a ThPt5(10-10) slab (P6/mmm, no. 191) was studied in r2SCAN+rVV10, where its surface energy equals 1.99 J/m2.
Within DD-r2SCANH with spin-orbit coupling, Rb2MgCl4 (I4/mmm, no. 139) is found to have a calculated band gap of 8.55 eV.
the 4H polytype of SiC containing 10^17.5 Al atoms/cm³ and 10^17.2 Sn atoms/cm³ as dopants after growth at 1700 °C with anion share 1 was studied in HSE06 defect energies in mass action (remark: an upper limit), where its log10 of the compensating charge per cm³ equals 12.
Within r2SCAN+rVV10, ZnBeSe2 (Pna21, no. 33) is found to have a density of 4.93 g/cm³, an energy above competing phases of 12 meV/atom and a cohesive energy of 3.62 eV/atom.